TiCuAl6 [P4/mmm]; EAM (force field); elastic constant C44 39.02 GPa; Poisson's ratio (Hill average) 0.323